Computed values

Calculations on the trigonal CoAs2O6 (10-12) surface in P-31m with r2SCAN+U+rVV10 yield a surface formation energy of 1.10 J/m2. With r2SCAN meta-GGA, we obtain for the monoclinic Ag2MgSiS4 (101) surface in Pc a surface formation energy of 0.47 J/m2.